Simulation summary

1. a-InGaZnO4 with OH (reconstructed) + 6.9 HCl nm⁻², recoil ejection of ZnCl2 from the surface, T = 0 K, supercell area 1.16 nm², one trajectory following a 2.843 eV outward normal recoil of the whole ZnCl2 species, with its Zn atom 2.13 Å deeper than the topmost atom and 2 Zn–Cl bonds to the surface: r²SCAN molecular dynamics (remark: may be off, as the trajectory didn't conserve energy well; a learned potential made the glass) upward displacement of the ZnCl2 after 26.8 fs 0.520 angstrom, upward displacement of the ZnCl2 after 55.3 fs 1.01 angstrom, upward displacement of the ZnCl2 after 92.8 fs 1.51 angstrom, upward displacement of the ZnCl2 after 140.8 fs 2.01 angstrom, upward displacement of the ZnCl2 after 202.3 fs 2.51 angstrom, upward displacement of the ZnCl2 after 271.3 fs 3.01 angstrom